DFT results

1. indium gallium zinc oxide [R3m, no. 160], As at the Ga position (As_{Ga}), RTA, T = 300 K, defect concentration 1×10²⁰ cm⁻³, charge state 0, ordered model: PBEsol (partly with r2SCAN force constants) + T-matrix and Boltzmann transport (remark: the same calculation in r2SCAN missed its lab check; the real, disordered material conducts heat much less well) phonon mean free path at 50% cumulative thermal conductivity 200 nm